Calculated properties

N at the Σ = 9 (221)[1$\bar{1}$0] symmetric tilt grain boundary in fcc Cu, interstitial solute, N/A = 2.61 nm⁻²; r²SCAN; shortest N-Cu distance 2.00 Å; Bader charge of the N solute -1.19 e; expansion normal to the boundary, relative to the clean one 0.09 Å